With r2SCAN+U, we obtain for monoclinic FeV₂O₆ [#15] a volume of 14 Å³/atom.

Calculations on orthorhombic Ba₂WO₅ [#62] with strained cells' stresses (r2SCAN) yield a longitudinal modulus, as AMSET was given it of 154 GPa.

With r²SCAN, we obtain for a (1 0 1)-oriented orthorhombic La₄Ga₆O₁₅ surface [#46] a surface energy of 1.2 J/m2.

Calculations on a (1 3 1)-oriented orthorhombic NaHgIn₄ surface [#65] with r²SCAN yield a surface energy of 0.3 J/m2.

Calculations on trigonal Rb₄Hf₅O₁₂ [#164] with r²SCAN yield a volume of 15 Å³/atom.

Calculations on monoclinic CuHgInTe₃ [#8] with HSE yield a magnetic moment of 0.0 μB/atom.

With r²SCAN, we obtain for a (11-20)-oriented rhombohedral ZnBe₃Te₄ surface [#160] a surface energy of 0.4 J/m2.

Calculations on monoclinic Mg₂HgSe₃ [#9] (temperature: 300) with GGA-PBEsol yield a mean lattice thermal conductivity with one isotope of each element at 300 K by the Boltzmann equation in PBEsol of 1.42 W/(m K), a share of the heat-carrying phonons' scattering that is by four-phonon collisions at 300 K by the Boltzmann equation in PBEsol of 27.0 % and a free path beyond which half of the heat is carried at 300 K by the Boltzmann equation in PBEsol of 63.7 nm.

Calculations on tetragonal Zr₅VSb₂ [#140] with r²SCAN yield a density of 7.16 g/cm³, an energy above competing phases of 6 meV/atom, a cohesive energy of 5.34 eV/atom and a states at Fermi level of 0.86 per eV per atom.

With r2SCAN+rVV10, we obtain for a (10-12)-oriented 2H-CdI₂ surface a surface energy of 0.2 J/m2.

Calculations on orthorhombic SrLaInO₄ [#29] with HSE yield a magnetic moment of 0.0 μB/atom.

Calculations on Hf4NiIr [I422] with r²SCAN yield a magnetic moment of 0.1 μB/atom.

With r²SCAN, we obtain for Sc3AsSe2 [Immm] a phonon-limited resistivity at 300 K along the best direction of 21.17 μΩ cm.

Calculations on a (1 0 2)-oriented tetragonal CuCd₂GaSe₄ surface [#121] with r²SCAN yield a surface energy of 0.4 J/m2.

Calculations on rhombohedral As₂Te₂Se [#166] with r2SCAN+D4 yield a static dielectric constant of 224. In experiments on As2Te2Se (amorphous), the static permittivity is 20.

With r²SCAN, we obtain for a (10-17)-oriented rhombohedral Nb₂Cr₂C₃ surface [#166] a work function of 3.9 eV.